First-principles data

crystal  system  functional  remark  result
Hf substituting for Si near the interface of orthorhombic-phase Hf$_{0.5}$Zr$_{0.5}$O$_{2}$(100) on amorphous SiO$_{2}$  distance to interface 2 = 2.1 Å, in a-SiO$_{2}$, O coordination number 4  TASK  one site in one model; a metastable level in HSE06; includes a wider rearrangement of the stack; involves a charge at which the stack's own anions bond to each other; not converged with the cell's size; its depth differs with its charge; the same calculation in HSE06 missed its lab check  transition level above valence band of orthorhombic Hf0.5Zr0.5O2 (+4/+3) 1.31 eV; transition level above valence band of orthorhombic Hf0.5Zr0.5O2 (+3/+2) 0.74 eV; transition level above valence band of orthorhombic Hf0.5Zr0.5O2 (+2/+1) 1.43 eV
H interstitial near the o-Hf$_{0.5}$Zr$_{0.5}$O$_{2}$(100)/a-Al$_{2}$O$_{3}$ interface  within amorphous Al$_{2}$O$_{3}$, 5.4 Å off interface 2, attached to 1 O in charge state q = +1, to 2 Al in charge state q = -1  TASK  one site in one model; a metastable level in HSE06; its depth differs with its charge; the same calculation in HSE06 missed its lab check  transition level above valence band of orthorhombic Hf0.5Zr0.5O2 (0/-1) 1.71 eV